{"compound": "intermediate of the gas-phase oxygen transfer Ru(CO)3 + N2O → RuO(CO)3 + N2", "system": "singlet, in which the incoming O or N is bound to a CO's carbon, off the path", "method": "ωB97X-D3(BJ)", "d(N–O) for the bond broken by the reaction [angstrom]": 3.75, "N–O Mayer BO (bond cleaved in the reaction)": 0.00, "separation of the ruthenium and oxygen atoms between which the reaction forms a bond [angstrom]": 3.04, "Mayer bond order for the ruthenium–oxygen bond established in the course of the reaction": 0.10}
{"compound": "Ti2AlC", "space_group": "P63/mmc", "system": "He trapped at a vacancy of C, He next to 3 Ti", "method": "DFT (r2SCAN)", "closest He-Ti contact [angstrom]": 1.92, "d(He–V_C) with the vacancy at the nearest ideal C site [angstrom]": 1.68}
{"compound": "HfZrO4", "space_group": "Pc, monoclinic", "system": "Al substitutional on Hf next to an Al substitutional on Hf, polar orthorhombic phase, Hf and Zr in alternate (001) planes, charge -1, spin 1/2, about C1 symmetry, nucleus: Al with 6 O at 1.86 to 2.03 Å, part of the defect, 1.86 Å from the atom with the most spin", "method": "PBEsol on HSE06 geometries", "remark": "this charge is never the stable one; the isotropic part lacks core polarization", "²⁷Al isotropic hyperfine coupling constant [MHz]": -25.3, "²⁷Al anisotropic hyperfine constant b (A∥ = a + 2b) [MHz]": 1.17}
{"compound": "Al(CH3)2Cl* → Al(CH3)2* + Cl* on Al-precovered Al/Rh-terminated RhAl(110) (15.8 Al/nm²)", "system": "supercell area of 1.01 nm²", "method": "optB88-vdW//rev-vdW-DF2", "remark": "the same calculation in rev-vdW-DF2 missed its lab check on clean surfaces' barriers; the surface itself rearranges", "transition-state energy relative to the adsorbed reactant [eV]": 0.27, "transition-state energy referenced to the vapor-phase reactant [eV]": -1.13, "transition-state destabilisation relative to the clean surface, both energies referenced to the gas (positive = less stable) [eV]": 0.32}
{"compound": "InP", "system": "In interstitial, μ_tot(q = +2) = 1 μB, μ_tot(q = +1) = 0 μB", "method": "HISS + one-dimensional multiphonon theory with HSE06 coupling", "remark": "other routes probably dominate; such values missed their lab check badly, and real capture can be far faster", "σn(T = 300 K) for direct multiphonon capture of an electron at a defect of charge +2 [cm²]": 3.2e-18}
{"compound": "ZrO2(001) (monoclinic, hydroxylated, bridging OH at 7.5 nm⁻²)", "system": "N atom (in C6H18N3Zr; bonded to 2 C and Zr, and to Zr of the surface) of the adsorbed product of the step O-H* + Zr(NMe2)4 → O-Zr(NMe2)3* + HNMe2, coverage = 0.93/nm2", "method": "PBEsol ΔSCF on r²SCAN+rVV10 geometries", "remark": "its lab check passed, but had no case like this; the product may have lower forms", "N 1s core ionization energy (relative to the vacuum level of the surface with no adsorbate, calibrated using one experimental peak) [eV]": 402.95}
{"compound": "4H-SiC", "system": "Mg substitutional on Si next to a Ge substitutional on Si, hk configuration on Si sites, total magnetic moment 2 μ_B for q = 0 and 1 μ_B for q = -1", "method": "DD-r²SCAN", "remark": "the pair isn't bound at some charges", "trap level Et − Ev (0/−) [eV]": 0.83, "trap depth Ec − Et (0/−) [eV]": 2.68}
{"compound": "adlayer of Me-amd on Al/Cu-terminated θ-CuAl2(101)", "system": "1.41 nm² cell, Me-amd: N,N'-dimethylacetamidinate", "method": "rev-vdW-DF2", "remark": "the surface itself rearranges; may be far too high, as forms that rebuild the surface were set aside", "work function Φ at 5.0 nm⁻² [eV]": 2.59, "mean Bader charge per adsorbate at 5.0 per nm² [e]": -0.86}